Simulation summary

BaSn3 [#194] | DFT-r2SCAN | superconducting temperature at other mu star (0.10) 3.5 K | superconducting temperature at other mu star (0.16) 2.0 K
V5RhSi2 [#115] | DFT-r2SCAN | superconducting temperature at other mu star (0.10) 6.1 K | superconducting temperature at other mu star (0.16) 2.4 K
Hf2N [#164] | PBEsol with spin–orbit coupling | superconducting temperature at other mu star (0.10) 4.6 K | superconducting temperature at other mu star (0.16) 2.1 K
YScIn6 [#123] | DFT-r2SCAN | superconducting temperature at other mu star (0.10) 1.6 K | superconducting temperature at other mu star (0.16) 0.47 K
SrAg2Ge2 [I4/mmm] | DFT-r2SCAN | superconducting temperature at other mu star (0.10) 0.18 K | superconducting temperature at other mu star (0.16) 0.00 K
Ti2MnPt [#123] | DFT-r2SCAN | superconducting temperature at other mu star (0.10) 1.8 K | superconducting temperature at other mu star (0.16) 0.57 K
Hf6NiSb2 [#189] | DFT-r2SCAN | superconducting temperature at other mu star (0.10) 0.28 K | superconducting temperature at other mu star (0.16) 0.00 K
shandite-type Ni3Sn2S2 [#166] | PBEsol with spin–orbit coupling | superconducting temperature at other mu star (0.10) 0.50 K | superconducting temperature at other mu star (0.16) 0.00 K